At the r2SCAN+rVV10 level, a shorted MIM capacitor with a wurtzite Al0.67Sc0.33N(0001) dielectric and Pt(111) electrodes (8 cation planes thick, ordered alloy with zigzag chains of the rarer cation, fcc Pt strained to fit the film, single domain, with 1 N added for each outermost cation at its top interface, polarized away from the top interface) (remark: not checked against measurements; an interface reacted; includes any change in the interface's reconstruction) shows an energy change from the stoichiometric interface (relative to N2 at 0 K, uncorrected) of 1.44 eV per N added.
At the r2SCAN+rVV10 level, a shorted MIM capacitor with a wurtzite Al0.67Sc0.33N(0001) dielectric and Al(111) electrodes (8 cation planes thick, ordered alloy with zigzag chains of the rarer cation, fcc Al strained to fit the film, abrupt single-domain model, with 1 N added for each outermost cation at its top interface, polarized away from the top interface) (remark: not checked against measurements; an electrode reconstructed; an electrode reconstructed in the reference capacitor; includes any change in the interface's reconstruction) shows an energy change from the stoichiometric interface (relative to N2 at 0 K, uncorrected) of -3.02 eV per N added.
At the r2SCAN+rVV10 level, a shorted capacitor of wurtzite Al0.67Sc0.33N (0001) between Mo(110) electrodes (8 cation planes thick, ordered alloy with zigzag chains of the rarer cation, bcc Mo strained to fit the film, abrupt single-domain model, with 2/3 N added for each outermost cation at its top interface, polarized away from the top interface) (remark: not checked against measurements; an electrode reconstructed; includes any change in the interface's reconstruction) shows an energy change from the stoichiometric interface (relative to N2 at 0 K, uncorrected) of -0.72 eV per N added.